DFT results

Q: What does GGA-PBEsol give for cubic Ca1 Hg1 K1 Sb1 [No. 215]?
A: The mean atomic volume is 30.1 Å³ per atom.

Task: estimate the GGA-PBEsol result for rhombohedral H6 Mg1 Sn1 [No. 148].
Answer: E_f 0.17 eV atom⁻¹

Task: estimate the PET-OMat-S (machine-learned potential) result for Ti2Ni4CdGa [P4/mmm].
Answer: lowest ω_opt(Γ) (< 0 if imaginary) 57.40 cm-1

Q: What does PET-OMat-S (machine-learned potential) give for rhombohedral Cd2 Pb1 Se4 Sn1 [No. 160] (remark: without LO-TO splitting)?
A: The highest phonon wavenumber at q = 0 (without LO–TO splitting) is 156 cm-1.

Task: estimate the r²SCAN result for trigonal Al2 As1 Ga1 N2 [No. 156] ((10-10) biaxial strain, ε = +0.75%).
Answer: mean atomic volume 14.0 Å³ per atom

Task: estimate the LDA+SOC result for cubic Ag1 Rh7 [No. 225].
Answer: mean density of states in a window of roughly ±0.2 eV centred on E_F 1.515 states/eV per atom, Voigt–Reuss–Hill shear modulus 137.8 GPa, Young's modulus (Voigt–Reuss–Hill average) 356.6 GPa, C11 415.0 GPa, C12 224.0 GPa and C44 176.2 GPa

Q: What does PET-OMat-S (machine-learned potential) give for monoclinic O6 Pb2 Ti1 W1 [No. 12] (remark: without LO-TO splitting)?
A: The highest phonon wavenumber at q = 0 (without LO–TO splitting) is 722 cm-1.

Q: What does r²SCAN give for tetragonal Mg3 Ti4 [No. 139]?
A: The mean atomic volume is 19.1 Å³ per atom.

Task: estimate the MACE-MPA-0 (machine-learned potential) result for monoclinic Cd1 O7 Si2 Zr1 [No. 5] (uniaxially strained by -3% along [100]).
Answer: mean atomic volume 12.7 Å³ per atom

Q: What does GGA-PBEsol give for tetragonal Mn5 Ta4 V1 [No. 123]?
A: The mean density of states in a window of roughly ±0.2 eV centred on E_F is 0.307 states/eV per atom, the Voigt–Reuss–Hill shear modulus is 113.1 GPa, the Young's modulus (Voigt–Reuss–Hill average) is 296.1 GPa, the C11 is 495.4 GPa, the C12 is 137.5 GPa and the C13 is 139.9 GPa.

Q: What does evGW@r2SCAN give for monoclinic Ag1 Hg1 K1 S2 [No. 12] ((010) biaxial strain, ε = -1.5%)?
A: The calculated E_g is 1.21 eV.

Q: What does AM05 give for hexagonal Mg3 N3 P1 [No. 194]?
A: The E_f is -0.51 eV atom⁻¹.